Simulation summary

compound  symmetry  system  functional  result
TiNb₃Ir₄Co₄  Imm2  -  DFT (PBEsol)  DOS within ~0.4 eV of EF 0.713 states/eV per atom; highest zone-center phonon frequency of the computed cell 276.8 cm^-1; ΔH_mix relative to NbIrCo (P63/mmc) and TiIrCo (P63/mmc) -5.170 meV atom⁻¹
Sc2Pt3CuSi4  P-4m2  neutral Si interstitial, 40-atom cell  DFT (PBEsol)  DOS within ~0.4 eV of EF 0.353 states/eV per atom
HfCoNi₄  F4̄3m  substitutional Au on the Ni site, substituted fraction x = 1/16  HISS  DOS within ~0.4 eV of EF 0.311 states/eV per atom; spin polarisation near the Fermi level 9.82 %; M_tot per cell 14.23 Bohr magnetons; maximum local spin moment 1.913 Bohr magnetons
Cu₂GeTe₃  Imm2  substitutional Cd on the Cu site, dopant: Cd, 25%  HSE12s  DOS within ~0.4 eV of EF 0.107 states/eV per atom